Computed values

Crystal & Symmetry & System & Functional & Remark & Result \\
\hline
MgLu2Ta & Fm-3m & - & MACE-MPA-0 (machine-learned potential) & without LO-TO splitting & highest zone-center phonon 159 cm-1 \\
Hf$_{4}$Si$_{5}$W & R-3m & - & r²SCAN & doubtful & density of states within about 0.2 eV of the Fermi level 0.211 states/eV per atom \\
CHfNNb & R3m & lattice parameters set to HfWCN values & r²SCAN & - & mean distance to the nearest neighbour 2.215 Å; mean distance from the Nb site to its 6 nearest neighbours 2.226 Å \\
Cr$_{2}$Te$_{3}$ & R-3 & - & MACE-MPA-0 (machine-learned potential) & - & shear modulus (Hill average) 25.38 GPa; Young's modulus (Hill average) 63.17 GPa; elastic constant C11 79.49 GPa; elastic constant C12 24.45 GPa; elastic constant C13 27.66 GPa; elastic constant C33 56.30 GPa \\
HfO$_{6}$Ta$_{2}$ & P-3m1 & - & MACE-MPA-0 (machine-learned potential) & doubtful: it relaxed to a cell whose proportions differ from the given one's by over 8% & formation energy -2.91 eV/atom \\
Al$_{2}$B$_{3}$Sb$_{5}$ & I-4m2 & +1% biaxial strain parallel to (001) & GGA-PBE & - & energy relative to the unstrained cell 1.807 meV/atom; mean in-plane stress, positive in tension 1.260 GPa \\
Al$_{5}$N$_{7}$Y$_{2}$ & R-3m & - & LDA & - & calculated band gap 0.32 eV \\
Ga$_{3}$InSSe$_{3}$ & P3m1 & -0.8% biaxial strain parallel to (0001) & PBE+D3(BJ) & - & lattice constant a 3.757 Å; lattice constant c 16.06 Å; density 5.014 g/cm³; mean distance to the nearest neighbour 2.483 Å; shortest distance from S to its first shell of neighbours 2.395 Å; longest distance from S to its first shell of neighbours 2.395 Å \\
C$_{4}$GeSi$_{5}$ & R3m & - & r²SCAN & doubtful & density of states within about 0.2 eV of the Fermi level 0.089 states/eV per atom \\
rhombohedral Al$_{4}$C$_{3}$ & - & -1.5% biaxial strain parallel to (0001) & HSE & - & calculated smallest direct gap 2.938 eV \\
Cs$_{2}$MnTe$_{2}$ & Ibam & - & LDA & doubtful & hole mass (harmonic mean over directions) 1.496 m_e \\
cubic CoLaO$_{3}$ & Pm-3m & external pressure of 1.5 GPa & GGA-PBE & - & density of states within about 0.2 eV of the Fermi level 0.767 states/eV per atom; spin polarisation near the Fermi level -77.15 %; largest spin moment on one atom 1.169 μB \\